Calculated properties

SCAN run on K3Ta2BiO9 [P-3m1] (remark: doubtful: it includes the strain energy of another functional's geometry) finished: heat of formation = -2.36 eV per atom